DFT results

r2SCAN+rVV10+SOC run on Hf2TaAu (P4/mmm), neutral Au-on-Ta antisite, 32-atom cell finished: density of states within about 0.4 eV of the Fermi energy = 0.852 states/eV per atom
HSE03 run on TaMnGe (P6̄2m, #189), Zr replacing Ta, 1 in 9 finished: density of states within about 0.4 eV of the Fermi energy = 0.366 states/eV per atom, spin polarization ratio near the Fermi energy = 24.52 %, net spin magnetic moment per cell = 27.89 μB, highest spin moment of any atom = 3.584 μB
HSE03 run on Ta3NbW4 (Pmmm) finished: density of states within about 0.4 eV of the Fermi energy = 0.684 states/eV per atom
HSE03 run on Pd₅CuSn₂ (Pbam, #55), neutral Pd vacancy (site 1 of 3), 32-atom cell finished: density of states within about 0.4 eV of the Fermi energy = 0.314 states/eV per atom
DFT-r2SCAN run on Fe5Al3B2 (P4/mbm), neutral Al vacancy (15-fold site), 40-atom cell finished: density of states within about 0.4 eV of the Fermi energy = 0.604 states/eV per atom, spin polarization ratio near the Fermi energy = -27.87 %, highest spin moment of any atom = 1.978 μB
DFT-PBEsol run on W₄CoCuAl₁₀ (P4/mmm, #123), Mo replacing W (next to 8 Al and 4 Co), 6.25% Mo finished: density of states within about 0.4 eV of the Fermi energy = 0.355 states/eV per atom, spin polarization ratio near the Fermi energy = -36.72 %, net spin magnetic moment per cell = 6.122 μB, highest spin moment of any atom = 1.246 μB
r2SCAN+rVV10 run on CrRu₃ (P6̄m2, #187) finished: density of states within about 0.4 eV of the Fermi energy = 0.996 states/eV per atom
DFT-HSE06 run on Zr₄Ru (I4/m, #87) finished: density of states within about 0.4 eV of the Fermi energy = 0.842 states/eV per atom
AM05 run on D019 WCo₃ (P6₃/mmc, #194), Ag replacing W, 1 in 6 finished: density of states within about 0.4 eV of the Fermi energy = 1.087 states/eV per atom, spin polarization ratio near the Fermi energy = -25.27 %, net spin magnetic moment per cell = 10.5 μB, highest spin moment of any atom = 0.905 μB
DFT-r2SCAN run on CuInHfO₄ (Pmc2₁, #26), Zr replacing Hf, 1 in 4 finished: density of states within about 0.4 eV of the Fermi energy = 0.193 states/eV per atom
DFT-HSE06 run on Ba₂AgAuAs₂ (P6̄m2, #187), neutral Au vacancy, 24-atom cell finished: density of states within about 0.4 eV of the Fermi energy = 0.171 states/eV per atom
HSE06+D3(BJ) run on Nb₃Te₂Se₄ (P1, #1) finished: density of states within about 0.4 eV of the Fermi energy = 0.606 states/eV per atom, energy of mixing ΔE_mix (reference states: NbSe₂ and NbTe₂, both in space group R3m) = 11.90 meV/atom
DFT-r2SCAN run on Zr₄Co₇Ge₃Si₃ (R3m, #160), neutral Co vacancy (12-fold site), 34-atom cell (remark: doubtful: the average over energy may be far from the value at the Fermi level itself, and can even change the other way) finished: density of states within about 0.4 eV of the Fermi energy = 0.475 states/eV per atom
DFT-HSE06 run on Co₂Pd₇Ni₅ (P3m1, #156), Ag replacing Ni (site 5 of 5), 20% Ag (remark: doubtful: the cell isn't fully relaxed) finished: density of states within about 0.4 eV of the Fermi energy = 0.437 states/eV per atom, spin polarization ratio near the Fermi energy = -42.81 %, net spin magnetic moment per cell = 10.99 μB, highest spin moment of any atom = 2.443 μB
DFT-PBEsol run on AuCu₂Sn₃ (P3̄m1, #164), In replacing Sn (site 2 of 3), 1 in 18 finished: density of states within about 0.4 eV of the Fermi energy = 0.330 states/eV per atom
DFT-r2SCAN run on SrCuMnSe₃ (Cmcm, #63) finished: density of states within about 0.4 eV of the Fermi energy = 0.435 states/eV per atom, spin polarization ratio near the Fermi energy = 72.72 %, highest spin moment of any atom = 4.242 μB
DFT-PBEsol run on NbAu₂ (I4/mmm, #139), W replacing Nb, 1 in 9 finished: density of states within about 0.4 eV of the Fermi energy = 0.655 states/eV per atom
DFT-PBEsol run on LaY₃Si₄ (Amm2, #38) finished: density of states within about 0.4 eV of the Fermi energy = 0.589 states/eV per atom, VRH shear modulus G = 60.81 GPa, E_VRH = 147.6 GPa, maximum phonon frequency at Γ (simulation cell) = 380.6 cm⁻¹, energy of mixing ΔE_mix (reference states: LaSi and YSi, both in space group Cmcm) = 30.29 meV/atom, ν (Hill average) = 0.213
DFT-PBEsol run on CrCo₃ (P4/mmm, #123), neutral Cr vacancy, 32-atom cell (remark: doubtful) finished: density of states within about 0.4 eV of the Fermi energy = 1.437 states/eV per atom, spin polarization ratio near the Fermi energy = -19.43 %, net spin magnetic moment per cell = 22.17 μB, highest spin moment of any atom = 1.540 μB
DFT-r2SCAN run on IrB (P6̄m2, #187), Cl replacing B, 1 in 18 finished: density of states within about 0.4 eV of the Fermi energy = 0.299 states/eV per atom
r2SCAN+D3(BJ)-ATM run on Ca₂PdAu (P4/mmm, #123), Cd replacing Ca, 1 in 16 finished: density of states within about 0.4 eV of the Fermi energy = 0.407 states/eV per atom
DFT-HSE06 run on Ge₂Si₃C₂ (R3m, #160) finished: density of states within about 0.4 eV of the Fermi energy = 0.097 states/eV per atom
r2SCAN+rVV10 run on NbW₂Ge₂Si₄ (Fmm2, #42), Mn replacing Nb, 1 in 4 finished: density of states within about 0.4 eV of the Fermi energy = 0.214 states/eV per atom
r2SCAN+D3(BJ)-ATM run on Rh₂In₂Sn (P4/mbm, #127), Si replacing Sn, 1 in 6 finished: density of states within about 0.4 eV of the Fermi energy = 0.421 states/eV per atom
DFT-r2SCAN run on TiMo₈ (I4/mmm, #139) finished: density of states within about 0.4 eV of the Fermi energy = 0.541 states/eV per atom
DFT (LDA) run on Ta₆FeRu (C2/m, #12) finished: density of states within about 0.4 eV of the Fermi energy = 0.736 states/eV per atom
DFT-PBEsol run on TiNbCoSi₂ (C2/m, #12) finished: density of states within about 0.4 eV of the Fermi energy = 0.626 states/eV per atom
DFT-r2SCAN run on Co3Ni (P63/mmc), neutral Co vacancy, 24-atom cell finished: density of states within about 0.4 eV of the Fermi energy = 0.769 states/eV per atom, spin polarization ratio near the Fermi energy = -65.55 %, net spin magnetic moment per cell = 35 μB, highest spin moment of any atom = 1.975 μB
r2SCAN-L run on Sc₂Ge₂Te₅ (R3m, #160), Se replacing Te (site 4 of 5), 1 in 20 finished: density of states within about 0.4 eV of the Fermi energy = 0.208 states/eV per atom
DFT-PBEsol run on SrRhPF (P4/nmm, #129), S replacing P, 1 in 8 finished: density of states within about 0.4 eV of the Fermi energy = 0.420 states/eV per atom
DFT-HSE06 run on Ca₂La₄As₃N₂ (I4/mmm, #139), neutral O interstitial defect, 33-atom cell finished: density of states within about 0.4 eV of the Fermi energy = 0.123 states/eV per atom
DFT-HSE06 run on Ti₆Zn₅CoN₂ (Cm, #8), close pair finished: density of states within about 0.4 eV of the Fermi energy = 0.501 states/eV per atom